Calculated properties

* Ti2Ta2Co3RuAl8 (Fmm2, #42): DFT-PBEsol enthalpy of formation -0.33 eV per atom